compound & symmetry & theory & ΔE$_f$ [eV per atom] & experimental value \\
\hline
YPd$_4$Cu$_6$Au$_2$ & Immm, #71 & r2SCAN & -0.3 & - \\
Be6Al2O9 & P-31m & r2SCAN & -3.0 & - \\
Ti2Cd2B3 & R-3m & r2SCAN+rVV10 & -0.7 & - \\
CuVO2(OH)2 & C2/c & r2SCAN+rVV10 & -1.5 & - \\
silicon disulfide (SiS$_2$) & P2$_1$/c, #14 & r2SCAN+D4 & -0.8 & SiS2 (Ibam): formation enthalpy = -250.6 kJ/mol (298 K) \\
K$_2$Hf$_2$O$_5$ & C2/m, #12 & r2SCAN & -3.0 & - \\
CuBe$_3$AlO$_5$ & P6$_3$mc, #186 & r2SCAN+U & -2.8 & - \\
MgFe$_6$Sn$_6$ & Immm, #71 & r2SCAN & 0.1 & - \\
In4AsP3 & P-43m & r2SCAN+rVV10 & -0.3 & - \\
Ti$_3$N$_2$ & Immm, #71 & r2SCAN & -1.7 & - \\
Na$_2$SrLa$_2$CdTe$_2$O$_{12}$ & P1, #1 & r2SCAN & -2.3 & - \\
LiTaO$_2$ & P6$_3$/mmc, #194 & r2SCAN & -2.6 & - \\
KLa$_8$AlTi$_3$Ta$_8$O$_{40}$ & P$\bar{1}$, #2 & r2SCAN & -3.3 & - \\
CsHf$_{24}$Sb$_{20}$Te$_8$ & P$\bar{6}$m2, #187 & r2SCAN & -0.7 & - \\
ZnGa$_2$GeN$_4$ & Pmn2$_1$, #31 & HSE06 & -0.4 & - \\
Ca$_{12}$Si$_3$O$_{16}$(OH)$_4$ & P$\bar{4}$2c, #112 & PBEsol & -2.8 & - \\
Y$_4$AlN$_3$ & P6$_3$/mmc, #194 & r2SCAN+rVV10 & -1.6 & - \\
Ta$_3$Co$_{10}$Ni$_2$Ge & Fmmm, #69 & r2SCAN & -0.1 & - \\
MnScHf$_3$N$_5$ & P3m1, #156 & r2SCAN & -1.7 & - \\
KTcO$_3$ & Pm$\bar{3}$m, #221 & r2SCAN+rVV10 & -1.9 & - \\
Zr$_3$Si$_2$C$_2$ & P$\bar{3}$m1, #164 & PBEsol & -0.7 & - \\
Fe$_9$Al & P4/mmm, #123 & r2SCAN & -0.1 & - \\
Cu$_2$Hg$_3$BeAl$_2$Te$_8$ & P$\bar{4}$, #81 & r2SCAN+rVV10 & -0.3 & - \\
ThMgPN & P4/nmm, #129 & HSE06 & -1.4 & - \\